Computed values

formula; space group; functional; shear modulus G [GPa]; E [GPa]
Nb3AlSi2Sb3; Pmmn; r²SCAN; 102; 245
Hf7Sn2N6; P-6m2; r²SCAN; 105; 265